DFT results

DFT-PBEsol predicts that the Si→C substitution at the coincident-site-lattice interface of C54 TiSi2(001) and Ru(0001) (one impurity atom per 0.79 nm², supercell of 1:3 surface unit cells, 29.9° in-plane rotation, 2% and 1.4% strain applied to ruthenium, indexed with a < b < c) (remark: the same calculation in r2SCAN missed its lab check; an idealized interface, with no sites tried inside the Ru; may depend strongly on the coverage; the conductor would break within itself first) has a Rice-Wang strengthening energy per solute atom (positive = strengthening, negative = embrittling), solute remaining on the TiSi2 surface of -1.52 eV.

DFT-r2SCAN gives the Ta_Hf-Sn_Hf associate in m-hafnium dioxide (total magnetic moment 1 μB for q = 0 and 0 μB for q = -1) (remark: one charge is never the lowest (negative U); the host also self-traps holes; such barriers missed their lab check, and real ones can be far lower) a classical hole capture barrier at charge -1 from the configuration coordinate diagram of 1.45 eV and an activation barrier for capture of a hole at charge -1, Marcus model of 1.32 eV.

dielectric-dependent range-separated hybrid r2SCAN predicts that P on S's site in free-standing monolayer MoS2 (2H) under 2% biaxial compression (remark: depends on the cell's size; a charge is only barely stable; such values missed their lab check) has a (1+/0) level relative to the valence band maximum of 0.11 eV, a (1+/0) level's depth below the conduction band minimum of 2.91 eV and a vacuum-referenced (+1/0) charge transition level of -6.47 eV.

r2SCAN on HSE06 geometries gives the Si_C-C_Si associate in 4H-carborundum (4H polytype, charge +1, spin 1/2, on the hexagonal site of C and the quasi-cubic site of Si, about Cs symmetry, nucleus: Si with 3 C at 1.86 to 1.87 Å and 1 Si at 2.21 Å, 2.21 Å from the atom with the most spin) a Voronoi atomic spin population ρ of 0.000 electrons.